formula & symmetry & system & functional & remark & result \\
\hline
wurtzite zinc(II) oxide & - & - & r²SCAN & the longest shear waves are probably too slow & direction-averaged vST 2.38 km/s; angle-averaged fast transverse acoustic (FTA) wave speed 2.73 km/s \\
single gas-phase pair of neutral P and Pb atoms & - & lowest electronic state found, spin-unrestricted & scalar-relativistic r2SCAN & - & ⟨S**2⟩ at r = 1.3 Å 0.76; ⟨S**2⟩ at r = 1.4 Å 0.76; ⟨S**2⟩ at r = 1.5 Å 0.76; ⟨S**2⟩ at r = 1.6 Å 0.76; ⟨S**2⟩ at r = 1.8 Å 0.76; ⟨S**2⟩ at r = 2 Å 0.76 \\
rhombohedral BaTiO3 & R3m & interstitial As, in the growth that favours it most, with chemical potentials relative to the elements of 0 eV for As & r2SCAN with HSE06 band edges & a lower state may be missing; not checked against measurements & defect formation energy ΔHD,q (q = +4, EF = EV) -2.91 eV; defect formation energy ΔHD,q (q = +3, EF = EV) -1.83 eV; defect formation energy ΔHD,q (q = +2, EF = EV) 1.65 eV; defect formation energy ΔHD,q (q = +1, EF = EV) 4.29 eV; defect formation energy ΔHD,q (q = 0, EF = EV) 7.71 eV; defect formation energy ΔHD,q (q = -1, EF = EV) 10.66 eV \\
diamond cubic silicon & Fd-3m & H_i-Zn_Si associate, charge 0, spin 1/2, about C1 symmetry, nucleus: Si with 3 Si at 2.32 to 2.36 Å and 1 Zn at 2.37 Å, 4.0 Å from the atom with the most spin & r2SCAN on HSE06 geometries & probably depends on the cell's size & site spin magnetisation (Voronoi-cell integration) 0.104 electrons \\